NiAl (space group Pm-3m), randomly placed Ni atoms on Al sites, 6.1 per 100 lattice sites, or 12% of the Al sites; r2SCAN on PBEsol geometries; density of states at the Fermi level: 0.50 states/(eV atom)
Si3N4 on the polar faces of GaN, N atom (bonded to 2 Si at 1.73 to 1.75 Å and 1 Ga at 1.94 Å; 3.1 Å from the defect's centre; 1.2 Å into the amorphous Si3N4 from the interface at the Ga face (0001) of GaN) at an N vacancy (charge -1; 1.4 Å into the GaN from the interface at the Ga face (0001) of GaN) in a stack; r2SCAN ΔSCF on HSE06 geometries (remark: atoms' shifts narrowly missed their lab check; one small model of the interface); core-level N 1s binding-energy shift (relative to the same atom without the defect): -0.67 eV
gaseous RuOI⁺, singlet, cation of: iodooxoruthenium; B2GP-PLYP-D3(BJ)//ωB97X-D3(BJ) (remark: the triplet is spin-contaminated, so the true gap may differ much; a ground state's spin is unsure); electronic energy of the triplet relative to the singlet: 0.43 eV
uncovered Mo(110) vs. NH2/NH-terminated amorphous Si3N4 (4.3 and 4.3 per nm² respectively), initial uptake of MoCl5 after the inhibitor trimethoxy(phenyl)silane (100 Pa; a layer with a one-molecule gap in each cell wherever it stays), precursor partial pressure 10 Pa; transition-state theory on optB88-vdW//r2SCAN+rVV10 (no better than guessing on published processes) (remark: r2SCAN+rVV10 missed its lab check on sticking probabilities; first steps on ideal surfaces, not a film's selectivity; one patch of a glass that a learned potential made; the slab has a lower form; this approach missed its lab check on selectivity; uptake on Mo(110) may be too high; uptake on Si3N4 may be too high); log10 of the uptake rate on Mo(110) over that on Si3N4 (250 °C): 0.0; log10 of the uptake rate on Mo(110) over that on Si3N4 (400 °C): 0.0; log10 of the uptake rate on Mo(110) over that on Si3N4 (550 °C): 0.4